tetragonal barium iridium hydride Ba2IrH5 (space group I4mm, tetragonal) was studied in GGA-PBEsol (remark: doubtful), where its hole mass (harmonic mean over directions) equals 1.547 m_e. Within PET-MAD-S 1.6 (machine-learned potential), monoclinic InGa3As2SbP (space group Pm, monoclinic) is found to have a lowest optical phonon at the zone centre (negative if imaginary) of 46.43 cm⁻¹.